Crystal & Symmetry & Case & Method & Remark & E_form [eV atom⁻¹] \\
\hline
Na2TlPSe4 & I-42m & - & r2SCAN meta-GGA & - & -0.73 \\
Zr3TaAl2C2 & No. 164 & - & vdW-DF2 & - & -0.64 \\
TiAu4Zn3 & No. 139 & - & SevenNet-l3i5 (machine-learned potential) & - & -0.26 \\
MgZnGe & No. 194 & - & DFT-LDA & - & -0.08 \\
Mg4ZnCdS6 & No. 5 & - & r2SCAN meta-GGA & - & -1.33 \\
Ga7P6Sb & No. 8 & - & r2SCAN meta-GGA & - & -0.45 \\
MgAgGaSe3 & No. 8 & - & HSE06 hybrid DFT & doubtful: it includes the strain energy of another functional's geometry & -0.84 \\
SrYMg4Ir2 & No. 38 & - & mBEEF & doubtful: it includes the strain energy of another functional's geometry & -0.36 \\
CuZnScO3 & No. 156 & - & RPA@r²SCAN & - & -2.08 \\
W2PdPtNi2 & No. 99 & - & DFT (PBEsol) & - & -0.04 \\
Ti2Co2In & No. 127 & - & DFT (PBEsol) & - & -0.34 \\
In3Al2As2Sb3 & No. 8 & - & PET-OMAD-S (machine-learned potential) & - & -0.15 \\
Ti2S3Se & No. 6 & - & r²SCAN+D3(BJ) & - & -1.51 \\
Pu4BiSb3 & No. 221 & - & rVV10 & - & -0.69 \\
InGa2TeSe2 & No. 156 & - & mBEEF & doubtful: it includes the strain energy of another functional's geometry & -0.50 \\
In4NP2Sb & No. 156 & - & DFT (PBEsol) & - & 0.06 \\
Fe3NiN4 & No. 215 & - & HSE06 hybrid DFT & doubtful: it includes the strain energy of another functional's geometry & 0.54 \\
NiAg6Al & No. 123 & - & HSE06 hybrid DFT & - & 0.09 \\
TiNiGe & No. 129 & - & RPA@r²SCAN & - & -0.63 \\
Fe3Pt & No. 10 & - & RPA@PBEsol & doubtful: it includes the strain energy of another functional's geometry & -0.16 \\
Fe9Co2Ni & No. 123 & - & DFT (PBEsol) & - & 0.00 \\
Ti2TaMoCu2 & No. 99 & - & DFT (PBEsol) & - & -0.15 \\
MgCuO2 & No. 67 & - & WC & doubtful: it includes the strain energy of another functional's geometry & -1.82 \\
CaMgS2 & No. 59 & - & DFT (PBEsol) & - & -1.67 \\
SrCd2YTe4 & No. 74 & ordered, space group Imma, 62% unlike pairs & r²SCAN+D3(BJ)-ATM+SOC & doubtful: it includes the strain energy of another functional's geometry & -1.07 \\
LuPd5Al4 & No. 123 & - & PET-OMat-S (machine-learned potential) & - & -0.86 \\
Re3Pt12Cu & P4/mmm & - & DFT-LDA & doubtful: it includes the strain energy of another functional's geometry & 0.02 \\
CoTiN2 & P3m1 & - & PET-OMat-S (machine-learned potential) & - & -0.75 \\
Hf3TiAu6 & No. 38 & - & DFT (PBEsol) & - & -0.53 \\
SrCu2F6 & C2/m & - & BEEF-vdW & doubtful: it includes the strain energy of another functional's geometry & -2.38 \\
C16H14IN3O2 & P1 & - & r²SCAN+D3(BJ) & - & -0.09 \\
MgSn4S2Te3 & No. 139 & - & r2SCAN meta-GGA & - & -0.41 \\